First-principles data

- Pb3SeTe2 [P-3m1]: PET-MAD-S 1.6 (machine-learned potential) enthalpy of formation -0.57 eV per atom
- Mn9Cu3CN2 [P-3m1, no. 164]: DFT (PBEsol) density of states within about 0.4 eV of the Fermi energy 1.020 states/eV per atom, spin polarization P close to the Fermi level -9.04 %, max. atomic spin moment ms 1.773 Bohr magnetons, alloy formation enthalpy from the Pm-3m parent compounds Mn3CuN and Mn3CuC -3.559 meV/atom
- rock-salt caesium chloride [Fm-3m, no. 225], (0 0 1) facet, 7.1 Å thick: DFT (PBE) mean nearest-neighbour distance 3.452 Å, geometric slab thickness excluding atomic radii 3.489 Å, shortest interatomic distance d_min 3.452 Å
- La2NiZnSb4 [P-4m2, no. 115], neutral Zn_Sb (site 2 of 3), calculated in a cell of 32 atoms: DFT (r2SCAN) (remark: doubtful) density of states within about 0.4 eV of the Fermi energy 0.343 states/eV per atom
- HfZrO4 (hafnium zirconate) [P21/c, no. 14]: DFT (PBEsol) (remark: doubtful) electron band mass 0.77 m_0
- PtCuSn2 [Pnnm, no. 58], (0 1 0) facet, 14.1 Å thick: DFT (LDA) density of states within about 0.2 eV of the Fermi energy 0.503 states/eV per atom
- rock-salt strontium monosulfide [Fm-3m, no. 225], (1 1 0) facet, 8.5 Å thick: DFT (PBEsol) electron affinity 1.94 eV
- Ga5N2Sb3 [C2, no. 5]: PBEsol+D3(BJ) density of states within about 0.4 eV of the Fermi energy 0.046 states/eV per atom